[r2SCAN] RbNbO3 in P4mm: density ρ = 4.637 g/cm³, average nearest-neighbor distance ⟨dNN⟩ = 2.083 Å, mean separation ⟨d⟩ between rubidium and its 12 closest neighbors = 3.213 Å